At the GGA-PBE level, an ultrathin sheet of BiSb₃Se₄Te₂ (biaxial strain ε∥ = -1.6%) shows a strain energy per atom of 3.843 meV/atom and a mean normal membrane stress (tension positive) of -1.295 N/m.